First-principles data

formula; symmetry; system; functional; remark; result
tetragonal (P42/nmc) ZrO2 with Tb on 12.5% of the cation sites and compensating vacancies on 3.12% of the O sites; -; stress-free, one quasi-random Zr28Tb4O62 cell; LDA; not checked against measurements; "shortest edge of the pseudocubic cell 5.074 Å; middle edge of the pseudocubic cell 5.078 Å; longest edge of the pseudocubic cell 5.095 Å"
C diffusion along the Σ17 (530)[001] symmetric tilt grain boundary in bcc Mo; -; -; RPBE; the same calculation in r2SCAN missed its lab check; segregation energy from its most stable site in bulk Mo (negative if bound) -2.02 eV
Al(CH3)Cl* → Al(CH3)* + Cl* on the Al-terminated Ni2Al3(10-11) surface; -; -; harmonic transition-state theory on rev-vdW-DF2; this method missed its lab check on barriers; "log10 of the forward rate constant in s⁻¹ (200 °C) 12.2; log10 of the forward rate constant in s⁻¹ (300 °C) 12.3; log10 of the forward rate constant in s⁻¹ (400 °C) 12.3; log10 of the backward rate constant in s⁻¹ (300 °C, per site at unit coverages) 8.0"
oxygen interstitial defect in amorphous In-Ga-Zn oxide of metal composition In:Ga:Zn = 2:1:2; -; site whose relaxed q = 0 state is a peroxy group, bonds in Å: first O to Zn 2.00 and In 2.14, second O to Zn 1.93 and In 2.27; DD-PBE0; "a learned potential made the glass; not checked against measurements, and a related check on crystals missed; a single hole may be bound too weakly; one site in one model; includes a lasting rearrangement of the glass"; "transition level below conduction band (-1/-2) 1.12 eV; transition level above valence band (-1/-2) 2.03 eV"
gas-phase ligand exchange between RuOF4 and AlH(CH3)2 to form RuH(O)F3 and Al(CH3)2F; -; -; PW6B95-D3(BJ)//ωB97X-D3(BJ); "not checked against measurements; a far lower saddle may exist"; activation enthalpy at 298 K (from separated reactants, singlet path) -42.3 kJ/mol
hexagonal lanthana; -; F_O-Ge_La complex, charge +1, spin 1/2, on the O site with 6 La at a mean 2.73 Å, about Cs symmetry, nucleus: La with 7 O at 2.36 to 2.78 Å, 3.92 Å from the atom with the most spin, mean of 2 alike; PBEsol on HSE06 geometries; "this charge is never the stable one; the isotropic part lacks core polarization"; "isotropic ¹³⁹La hyperfine coupling a 12.0 MHz; axial ¹³⁹La hyperfine coupling b (A∥ = a + 2b) 1.61 MHz"
TiO2(101) (anatase, clean surface); -; "C atom (bonded to 3 H and Si; one of 3 alike) of intact adsorbed SiMe3(NMe2), adsorbed at an areal density of 0.86/nm²"; r2SCAN on r2SCAN+rVV10 geometries; -; "Bader charge of C (ground state) -0.76 e; Bader charge of C (with the core hole, counting its charge) -1.38 e; adsorbate's gain of Bader electrons with the core hole (which overstates the charge transfer) 0.10; range of the initial-state C 1s shifts over the like atoms (highest less lowest) 0.32 eV"
near-interface Si dangling bond (3 × N back bonds) with SH added, Si3N4 on polar GaN faces; -; 5.1 Å inside the a-Si3N4 layer, measured from interface 2 with the N-face (000-1) of GaN; HSE; "one site in one model; the site was built around H, so may be tight; a lower structure may be missing; the passivant also bonds to other atoms; its rebonding leaves an atom further out short of a bond; its depth differs with its charge; not checked against measurements"; "passivation reaction energy (negative if exothermic) exchanging atoms with orthorhombic S8 and H2 molecules (Fermi level at mid-gap of GaN) -1.41 eV; passivation reaction energy (negative if exothermic) from H2S, releasing 1/2 H2 (Fermi level at mid-gap of GaN) -0.98 eV"
bare (10-10) surface of wurtzite ZnO; -; "etch step *OH + *OH → *O + H2O(g) (H2O forming from OH and a neighbouring OH; once the site has reacted with 2 HBr), 1.34 nm² surface cell"; r2SCAN+rVV10; the initial surface may have a lower form; "highest occupied level of the slab (before the step, relative to vacuum) -6.08 eV; lowest unoccupied level of the slab (before the step, relative to vacuum) -4.82 eV"
β-Si3N4(0001) with 6.0 NH2 and 6.0 NH per nm²; -; "band of the antisymmetric N-H stretch of NH2 bonded to Hf (the higher in wavenumber of 2 such; one mode per cell) at the reacting site before the step N-HfCl(NH2)2* + NH3 → N-Hf(NH2)3* + HCl (earlier: HfCl4 binds at N-H and loses Cl as HCl, then NH3 replaces the grafted group's Cl with NH2, releasing HCl (twice)), 1.5 nm² cell"; GGA-PBEsol; not checked against measurements; infrared intensity (per cell, field normal to the surface) 1.8 km/mol
In2O3 with an amorphous structure; -; "O atom (bonded to 3 In; 3.67 Å from the defect) at an O vacancy with one H 2.5 Å away (charge -1; as H on metal; the missing O was bonded to 3 In; the metals nearest to the vacant site are In at 1.7 Å, In at 2.0 Å, In at 2.5 Å, In at 3.3 Å and In at 4.0 Å)"; r²SCAN; "such values missed their lab check; a learned potential made the glass; it may ionize in a larger cell; metals trap two of the electrons, and in HSE06 such forms are almost never as stable as charge +1"; "quadrupole coupling C_Q of ¹⁷O 3.63 MHz; field-gradient asymmetry η 0.51"
lone Si ad-atom directly on InP(110), with no layer in between; -; -; HSE06//r2SCAN+rVV10; "the same calculation in r2SCAN+rVV10 missed its lab check on barriers; the adatom is metastable, as it's lower once it enters or rearranges the surface"; "hopping diffusion barrier in the easiest direction 0.452 eV; hopping diffusion barrier in the second easiest direction 0.779 eV"
cadmium telluride (CdTe); -; point defect Sb_Cd; HSE; a further charge may be stable; lowest stable charge 0.00 e
a-In-Zn-O (cation ratio In:Zn = 1:5); -; "Zn atom (bonded to 3 O and 1 H; to 4 O without the defect; 1.69 Å from the defect) at an O vacancy holding two H (charge 0; as two H on metals; the missing O was bonded to 4 Zn; nearest metals Zn at 1.7 Å, Zn at 2.0 Å, Zn at 2.1 Å, Zn at 2.6 Å and In at 3.1 Å)"; LAK on r2SCAN geometries; "such values missed their lab check; a learned potential made the glass; the sign means little, as η is near 1"; quadrupole coupling C_Q of ⁶⁷Zn 28.9 MHz
a free-standing (0001) film of 2 cation layers cut from wurtzite (P63mc) AlN; -; 2×2 cell, with 3 × (F⁻ added on the positive face and H⁺ added on the negative face) per 33 Å² cell; LDA on r2SCAN+rVV10 geometries; not checked against measurements; "surface energy (mean of both faces, relative to the crystal and free HF at 0 K) -0.21 J/m²; energy relative to the bulk wurtzite (P63mc) phase and free HF at 0 K -110.1 meV per cation"
gas-phase reaction of Ir(acac)(cod) with SiH2Cl2 to give Ir(SiH2Cl)(acac)(cod)Cl; -; acac: acetylacetonate, cod: 1,5-cyclooctadiene; PW6B95-D3(BJ)//ωB97X-D3(BJ); the same calculation in ωB97M-V missed its lab check on transition metals' reaction enthalpies; reaction enthalpy at 298 K -22.0 kJ/mol
interstitial O in amorphous Ga-Zn oxide (Ga:Zn = 1:2); -; at a site where it rests at charge 0 as a peroxide ion, with O bonded to Zn at 1.97 Å, Zn at 2.04 Å, Zn at 2.20 Å, and O bonded to Zn at 2.01 Å, Ga at 2.20 Å, Zn at 2.50 Å; HISS; "a learned potential made the glass; not checked against measurements, and a related check on crystals missed; one site in one model"; "transition level below conduction band (0/-2) 1.47 eV; transition level above valence band (0/-2) 2.24 eV"
second Si–N cleavage intermediate of Si(NH2)2(OH)-NHSiH3 (SiN_x cluster model) in water with HF2⁻ as the attacking species; -; "2 further explicit waters, etchant at 1 mol/L, associative path; at this point: adduct"; B3LYP-D4/C-PCM; -; Si-N distance (bond to the leaving group) 1.853 Å
interstitial O in amorphous Ga-Zn oxide (Ga:Zn = 1:1); -; at a site where it rests at charge 0 as a peroxide ion, with O bonded to Ga at 1.92 Å, Ga at 1.93 Å, and O bonded to Zn at 2.04 Å, Zn at 2.13 Å; r²SCAN; "a learned potential made the glass; not checked against measurements, and a related check on crystals missed; one site in one model; may include the glass's own relaxation; includes a lasting rearrangement of the glass"; transition level above valence band (0/-2) 0.30 eV
a-In-Ga-O (cation ratio In:Ga = 1:5); -; "11 O atoms (those within 4 Å of the defect) at interstitial H (charge -1; as H on metal; nearest metals Ga at 1.6 Å, In at 2.1 Å, Ga at 3.0 Å, Ga at 3.0 Å and Ga at 3.3 Å)"; r²SCAN; "not checked against measurements; a learned potential made the glass; usually not the lowest form at this charge; without the cell's charged background, about 0.2 eV higher per unit of positive charge"; mean initial-state O 1s binding-energy shift (relative to the same atoms without the defect) -0.19 eV
ScAl; Pm-3m; dissolved Re, rich limits set by the pure elements or spontaneous vacancies, ignoring other compounds; optB86b-vdW on r2SCAN geometries; the same calculation in r2SCAN missed its lab check; "equilibrium activation energy of diffusion by Al vacancies, from its most stable site (Sc-rich) 3.43 eV; equilibrium activation energy of diffusion by Al vacancies, from its most stable site (Al-rich) 4.38 eV"
otherwise hydrogen-saturated 2×1 silicon (001) surface; -; "band of the antisymmetric Si-H stretch of SiH3 bonded to C (mixed with the antisymmetric Si-H stretch of SiH3 bonded to Si; one mode per cell) at the reacting site after the step Si2H6(g) → SiH3* + SiH3* (at the two atoms of one dimer (bare Si and bare C)), cell area 2.4 nm²"; r2SCAN+rVV10; "not checked against measurements; the product may have lower forms"; infrared intensity (per cell, field normal to the surface) 0.1 km/mol
the reaction Si3H8* → SiH3SiHSiH3* + H* on Si-terminated MnP-type RhSi(011) (axes b < a < c) precovered with 4.4 PF3 per nm²; -; 1.58 nm² cell; rev-vdW-DF2; -; "Si-H distance in the transition state (breaking bond) 1.92 Å; magnitude of the transition state's imaginary frequency (rigid slab) 146 cm-1; net Bader charge on the adsorbate in the transition state 0.15 e; zero-point correction to the forward barrier -0.01 eV"
ZnF2(101); -; reaction ZnCl* + F* + HCl(g) → ZnCl2* + HF(g) at a top Zn atom (originally bonded to 5 F), 1.32 nm² surface cell; rev-vdW-DF2//r2SCAN+rVV10; "not checked against measurements; a state may be metastable"; reaction energy of the ligand's uptake -0.29 eV